Simulation summary

triclinic CdSb6S8I4 (No. 2), neutral vacant Sb site (Va_Sb) (site 3 of 3), 38-atom supercell, referenced to the pure elements by HSE06 (remark: doubtful: it includes the strain energy of another functional's geometry) -> E_f 3.71 eV
orthorhombic Ba2Pd3Ga4Sn (No. 21), neutral interstitial H (H_i), 30-atom supercell, referenced to the pure elements by PBEsol -> E_f -0.14 eV
triclinic YNiZn11 (No. 2), neutral Ni-on-Zn antisite (Ni_Zn) (next to 10 Zn), 26-atom supercell, referenced to the pure elements by HSE06 (remark: doubtful: it includes the strain energy of another functional's geometry) -> E_f -0.52 eV
rhombohedral Rh2ZnSn4 (No. 166), neutral Sn interstitial (Sn_i), 28-atom supercell, referenced to the pure elements by HSE06 (remark: doubtful: it includes the strain energy of another functional's geometry) -> E_f 0.70 eV
orthorhombic Ru3CuAl6 (No. 38), neutral Al-on-Ru antisite (Al_Ru) (next to 9 Al, 4 Cu and 1 Ru), 30-atom supercell, referenced to the pure elements by AM05 (remark: doubtful: it includes the strain energy of another functional's geometry) -> E_f 1.44 eV
cubic LiMgPtSb (No. 216), neutral Mg-on-Li antisite (Mg_Li), 32-atom supercell, referenced to the pure elements by r2SCAN -> E_f 1.89 eV
monoclinic Pb4Sn3Se2Te5 (No. 8), neutral vacant Te site (Va_Te) (site 5 of 5), 42-atom supercell, referenced to the pure elements by optB88-vdW (remark: doubtful: it includes the strain energy of another functional's geometry) -> E_f 1.94 eV
triclinic NiCu7Zn4 (No. 2), neutral vacant Cu site (Va_Cu) (next to 6 Cu and 6 Zn), 24-atom supercell, referenced to the pure elements by r2SCAN -> E_f 0.76 eV
LaZnSi (I-4m2), neutral La vacancy (next to 8 Si and 4 Zn), 30-atom cell, from the pure elements by r2SCAN+SOC (remark: doubtful: it includes the strain energy of another functional's geometry) -> E_f 4.42 eV
Nb2Ru3In (P4/mmm), neutral Ru-on-In antisite, 24-atom cell, from the pure elements by BEEF-vdW (remark: doubtful: it includes the strain energy of another functional's geometry) -> E_f 1.61 eV
rhombohedral silver nitrate (No. 167), neutral vacant O site (Va_O), 30-atom supercell, referenced to the pure elements by BEEF-vdW (remark: doubtful: it includes the strain energy of another functional's geometry) -> E_f 1.01 eV
monoclinic Au4Cu (No. 12), neutral interstitial H (H_i), supercell of 30 atoms, under gold-rich conditions by LDA (remark: doubtful: it includes the strain energy of another functional's geometry) -> E_f 0.17 eV
monoclinic SnGe5SSe5 (No. 6), neutral S-on-Ge antisite (S_Ge) (site 3 of 5), 24-atom supercell, referenced to the pure elements by PET-OMat-S (machine-learned potential) -> E_f 1.44 eV
trigonal La2YO3 (No. 164), neutral vacant La site (Va_La), 24-atom supercell, referenced to the pure elements by vdW-DF-cx (remark: doubtful: it includes the strain energy of another functional's geometry) -> E_f 2.09 eV
monoclinic GaAlS2Se (No. 8), neutral vacant Al site (Va_Al), 30-atom supercell, referenced to the pure elements by PBEsol -> E_f 4.74 eV
rhombohedral Ga5Al2Sb7 (No. 160), neutral Ga-on-Sb antisite (Ga_Sb) (site 1 of 7), 42-atom supercell, referenced to the pure elements by r2SCAN (remark: doubtful) -> E_f 1.33 eV
trigonal TaMo2N3 (No. 162), neutral vacant N site (Va_N), 36-atom supercell, referenced to the pure elements by r2SCAN -> E_f 2.27 eV
tetragonal strontium gallate (No. 122), neutral Sr interstitial (Sr_i), 28-atom supercell, referenced to the pure elements by LDA (remark: doubtful: it includes the strain energy of another functional's geometry) -> E_f 1.41 eV
Y5SnSi2 (I4/mcm), neutral Si vacancy, 32-atom cell, from the pure elements by PET-OMat-S (machine-learned potential) -> E_f 2.54 eV
A15 iron (No. 223), neutral Fe vacancy (Va_Fe) (14-fold site), 32-atom supercell, referenced to the pure elements by r2SCAN+rVV10 -> E_f 1.99 eV
orthorhombic Hf4Ir3Cu (No. 25), neutral vacant Hf site (Va_Hf) (next to 2 Hf and 7 Ir), 32-atom supercell, referenced to the pure elements by PET-OMAD-S (machine-learned potential) -> E_f 4.28 eV
rhombohedral In2Ga2N3As (No. 160), neutral vacant N site (Va_N) (next to 1 Ga and 3 In), 32-atom supercell, referenced to the pure elements by HSE06 (remark: doubtful: it includes the strain energy of another functional's geometry) -> E_f 2.01 eV
monoclinic ordered Cd0.375Hg0.5Zn0.125Te (No. 6), neutral Te-on-Hg antisite (Te_Hg) (site 2 of 4), 32-atom supercell, referenced to the pure elements by LDA (remark: doubtful: it includes the strain energy of another functional's geometry) -> E_f 1.63 eV
orthorhombic Ti4Ni2P3 (No. 38), neutral vacant Ti site (Va_Ti) (site 2 of 3), 36-atom supercell, referenced to the pure elements by LDA (remark: doubtful: it includes the strain energy of another functional's geometry) -> E_f 2.58 eV